Simulation summary

rev-vdW-DF2 gives Ru(acac)(CO) adsorbed on Ru(10-11) (acac: acetylacetonate) a total net Bader charge summed over the adsorbate atoms of -0.96 e, a work-function difference between the surface with and without the adsorbate, one adsorbate per 1.59 nm² of -0.41 eV and a highest adsorbate normal-mode frequency (harmonic approximation) of 3041 cm^-1.